Calculated properties

formula, space group, functional, computed band gap E_g [eV]
Sc4CSe2S, P2/m, r²SCAN, 0.00
Ruddlesden-Popper dicalcium manganate, I41/acd, HSE06, 2.72